| Compound | Space group | Case | Theory | Remark | Result |
|---|---|---|---|---|---|
| 2H-MoS2 | P63/mmc, no. 194 | interstitial Mg atom | HSE06 hybrid DFT | a further charge may be stable; a lower state may be missing; this method missed its lab check | upper limit of the stable charge-state range 2 e; lowest charge state that is stable 0.00 e |
| cubic Y2O3 | Ia-3 | Mo on Y's site, on the 8a site with 6 O neighbours at a mean 2.28 Å | HSE06 hybrid DFT | - | upper limit of the stable charge-state range 3 e |
| rutile MgF2 | - | Hf incorporated on the Mg sublattice | HSE06 hybrid DFT | - | upper limit of the stable charge-state range 2 e; lowest charge state that is stable -1 e |
| tetragonal PbTiO3 | - | interstitial Na atom | HSE06 hybrid DFT | a lower state may be missing; this method missed its lab check | upper limit of the stable charge-state range 1 e; lowest charge state that is stable 0.00 e |
| monoclinic ZrO2 | - | interstitial W atom | HSE06 hybrid DFT | a lower state may be missing; a further charge may be stable; this method missed its lab check | upper limit of the stable charge-state range 6 e; lowest charge state that is stable 0.00 e |
| CaF2 | Fm-3m | As on F's site | DD-RSH-CAM | a lower state may be missing; the carriers may be the host's own; a charge may not be stable; a further charge may be stable | upper limit of the stable charge-state range 6 e |
| zinc-blende GaP | F-43m | Na on Ga's site | HSE06 hybrid DFT | a charge may not be stable | upper limit of the stable charge-state range 1 e |
| monoclinic As2Se3 | - | interstitial Si atom | r²SCAN+rVV10 with HSE06 band edges | a further charge may be stable; a lower state may be missing | upper limit of the stable charge-state range 2 e; lowest charge state that is stable 0.00 e |
| AlAs | - | Sb incorporated on the Al sublattice | DD-RSH-CAM | - | upper limit of the stable charge-state range 2 e; lowest charge state that is stable 0.00 e |
| 2H-WSe2 | - | B incorporated on the Se sublattice | HSE06 hybrid DFT | - | upper limit of the stable charge-state range 0.00 e; lowest charge state that is stable -1 e |
| monoclinic GaAl7N8 | Cm, no. 8 | interstitial W atom, alloy with an ordered atomic arrangement | HSE06 hybrid DFT | a lower state may be missing; a charge may not be stable; a further charge may be stable; this method missed its lab check | upper limit of the stable charge-state range 5 e; lowest charge state that is stable -2 e |
| InP | - | interstitial Ni atom | DD-RSH-CAM | a lower state may be missing; a further charge may be stable; this method missed its lab check | upper limit of the stable charge-state range 2 e; lowest charge state that is stable 0.00 e |
| tetragonal Zn2SnO4 | P4122, no. 91 | Er incorporated on the Zn sublattice, 4c Wyckoff site, 4 O neighbors, mean distance 1.99 Å | DD-RSH-CAM | a further charge may be stable; this method missed its lab check | upper limit of the stable charge-state range 1 e; lowest charge state that is stable 0.00 e |
| a vacancy of Mo beside a vacancy of Se in free-standing monolayer 2H-MoSe2 | - | - | HSE06 hybrid DFT | a charge is only barely stable | largest stable q (signed) 1 e; stable charge state, min. -2 e |
| wurtzite CdSe | P63mc | Co on Cd's site | r²SCAN+rVV10 with HSE06 band edges | a charge may not be stable; this method missed its lab check | upper limit of the stable charge-state range 1 e; lowest charge state that is stable 0.00 e |
| α-AlF3 | - | interstitial Na atom | HSE06 hybrid DFT | a lower state may be missing; a further charge may be stable; this method missed its lab check | upper limit of the stable charge-state range 1 e; lowest charge state that is stable 0.00 e |
| t-Te | - | interstitial Cr atom | r²SCAN+rVV10 with HSE06 band edges | a lower state may be missing; a further charge may be stable; a charge may not be stable; this method missed its lab check | upper limit of the stable charge-state range 2 e |
| monoclinic Ga2O3 | - | interstitial Na atom | DD-RSH-CAM | a lower state may be missing; this method missed its lab check | upper limit of the stable charge-state range 1 e; lowest charge state that is stable 0.00 e |
| HfZrO4 | P-1 | P on Zr's site, an ordered alloy | HSE06 hybrid DFT | this method missed its lab check | upper limit of the stable charge-state range 1 e; lowest charge state that is stable -1 e |
| ZnO | - | Ir incorporated on the Zn sublattice | r²SCAN with HSE06 band edges | a further charge may be stable | upper limit of the stable charge-state range 3 e; lowest charge state that is stable 0.00 e |
| sinoite (Si2ON2) | - | Nb incorporated on the Si sublattice | HSE06 hybrid DFT | this method missed its lab check | upper limit of the stable charge-state range 1 e |
| GaN | - | Si incorporated on the N sublattice | r²SCAN with HSE06 band edges | a further charge may be stable; this method missed its lab check | upper limit of the stable charge-state range 5 e; lowest charge state that is stable -1 e |
| zinc-blende GeSi | F-43m, no. 216 | Zn incorporated on the Si sublattice | r²SCAN with HSE06 band edges | a further charge may be stable | upper limit of the stable charge-state range 0.00 e; lowest charge state that is stable -2 e |
| zinc-blende CdS | F-43m | C on Cd's site | HSE06 hybrid DFT | - | upper limit of the stable charge-state range 2 e; lowest charge state that is stable 0.00 e |
| monoclinic YAl3N4 | Cm, no. 8 | interstitial B atom, alloy with an ordered atomic arrangement | r²SCAN with HSE06 band edges | a lower state may be missing; the guest may have taken a host atom's site | upper limit of the stable charge-state range 3 e |
| tetragonal GeSi3 | P-4m2, no. 115 | interstitial P atom, alloy with an ordered atomic arrangement | r²SCAN with HSE06 band edges | a lower state may be missing; this method missed its lab check | upper limit of the stable charge-state range 1 e; lowest charge state that is stable -1 e |
| 3C-SiC | - | Cl incorporated on the C sublattice | HSE06 hybrid DFT | a further charge may be stable | upper limit of the stable charge-state range 3 e; lowest charge state that is stable 0.00 e |
| MgO | - | N incorporated on the O sublattice | HSE06 hybrid DFT | a charge may not be stable; the carriers may be the host's own; not checked against measurements | upper limit of the stable charge-state range 3 e |
| rhombohedral BaTiO3 | R3m, no. 160 | interstitial As atom | DD-RSH-CAM | a lower state may be missing; this method missed its lab check | upper limit of the stable charge-state range 5 e; lowest charge state that is stable -1 e |
| α-GeTe | R3m | Ag on Ge's site | DD-RSH-CAM | this method missed its lab check | upper limit of the stable charge-state range 0.00 e; lowest charge state that is stable -1 e |
| Si | - | interstitial K atom | HSE06 hybrid DFT | a lower state may be missing; this method missed its lab check | upper limit of the stable charge-state range 1 e; lowest charge state that is stable 0.00 e |
| alpha-quartz SiO2 | - | interstitial C atom | HSE06 hybrid DFT | a lower state may be missing; the carriers may be the host's own; a charge may not be stable; this method missed its lab check | upper limit of the stable charge-state range 4 e |